DFT results

Q: What does HSE06+D3(BJ) give for Au2ClF3 (C2)?
A: The mixing enthalpy with respect to Cmce AuF2 and Cmce AuCl2 is -16.09 meV/atom.